Crystal; Space group; System; Method; Result
wurtzite beryllium telluride; -; +0.75% uniaxial strain along [11-20]; PBE+SOC; "total energy per atom referenced to zero strain 0.495 meV/atom; uniaxial stress σ (positive in tension) 1.048 GPa"
Li4Cu2GeSb; P-4m2, No. 115; +3.6% biaxial strain in the (100) plane; MACE-MPA-0 (machine-learned potential); "total energy per atom referenced to zero strain 14.72 meV/atom; average in-plane stress (tensile positive) 4.086 GPa"